| Crystal | Symmetry | Functional | Remark | Formation energy [eV per atom] |
|---|---|---|---|---|
| AgHg2GaSe3S | Cm | r²SCAN | - | -0.40 |
| Cu2CdSiSTe3 | Cm | TPSS | doubtful: it includes the strain energy of another functional's geometry | -0.17 |
| Mg2CdZn2S5 | R3m | PET-OMat-S (machine-learned potential) | - | -1.01 |
| Zr3Mn3Co3SiGe2 | Imm2 | GGA-PBEsol | - | -0.39 |
| RhRuHf2 | Fm-3m, no. 225 | DFT-LDA | doubtful: it includes the strain energy of another functional's geometry | -0.82 |
| Al2GaPdLa | Imm2, no. 44 | HSE | doubtful: it includes the strain energy of another functional's geometry | -0.83 |
| Al2BaH2 | P-3m1, no. 164 | PET-OMAD-S (machine-learned potential) | - | -0.37 |
| AlInB2N4 | I-42m, no. 121 | r²SCAN | - | -0.54 |
| Ag2CaSiS3Se | P1, no. 1 | optPBE-vdW | - | -0.87 |
| GaTlCu2S4 | I-4, no. 82 | GGA-PBEsol | - | -0.43 |
| Zn4AuCu | P4/mmm | HSE | doubtful: it includes the strain energy of another functional's geometry | -0.11 |
| CdZr3N | Pmmm | GAM | - | -0.49 |
| ordered Sc0.5Al0.5N | P4/nmm, no. 129 | r²SCAN+D3(BJ) | - | -1.79 |
| Sc2CuAgSe4 | I-42m, no. 121 | PET-MAD-S 1.6+D3(BJ) (machine-learned potential) | - | -1.11 |
| Ga3In3S3Te2Se | P31m, no. 157 | r²SCAN+D3(BJ) | - | -0.54 |
| SnGe | Cm | optPBE-vdW | doubtful: it includes the strain energy of another functional's geometry | 0.20 |
| LaCaSe2 | P4/mmm, no. 123 | SCAN+rVV10 | - | -2.21 |
| ordered Ga0.4Al0.6As | I-4m2, no. 119 | GGA-PBEsol | - | -0.39 |
| Pb4PtPd3 | Pm, no. 6 | GGA-PBEsol | - | -0.23 |
| AgAlO2 | P63/mmc | RPA@r²SCAN | - | -2.22 |
| Pd4InCa3 | Im-3m, no. 229 | PET-OMAD-S (machine-learned potential) | - | -0.63 |
| SnZn2SiAsP3 | P1, no. 1 | MACE-MPA-0 (machine-learned potential) | - | -0.24 |
| Ga3IrLa | I4mm, no. 107 | SOGGA | - | -0.67 |
| GaZn2Zr | P4/mmm, no. 123 | HSE | doubtful: it includes the strain energy of another functional's geometry | -0.47 |
| HfHgCuNaSSe3 | P1, no. 1 | GGA-PBEsol | - | -0.69 |
| Ga2Al2NAs3 | Cm, no. 8 | r²SCAN | - | -0.46 |
| Al2Se2S | Cm, no. 8 | MACE-MPA-0+D3(BJ) (machine-learned potential) | - | -0.95 |
| SnLi2F6 | P-31m, no. 162 | AM05 | doubtful: it includes the strain energy of another functional's geometry | -2.71 |
| Ru2Pt | P-6m2 | GGA-PBEsol | - | 0.04 |
| InRu2Zr | Fm-3m, no. 225 | r²SCAN | - | -0.46 |
| LaCuSnS3 | P21/m | r²SCAN | doubtful: it relaxed to a cell whose proportions differ from the given one's by over 8% | -1.25 |
| MgPbS2 | R-3m, no. 166 | r²SCAN | - | -1.13 |